## a-InGaZnO4 (cooling rate 3 K/ps), Zn atom (bonded to 4 O; 3.79 Å from the defect) at an O vacancy holding one H (charge -1; as H on metal; the missing O was bonded to 1 In and 2 Ga; nearest metals Ga at 1.6 Å, In at 1.6 Å, Ga at 2.2 Å, In at 3.1 Å and Ga at 3.6 Å)
DFT-r2SCAN results
remark: such values missed their lab check; a learned potential made the glass; metals trap two of the electrons, and in HSE06 such forms are almost never as stable as charge +1
C_Q (e²qQ/h) of ⁶⁷Zn: 24.0 MHz
EFG tensor asymmetry: 0.64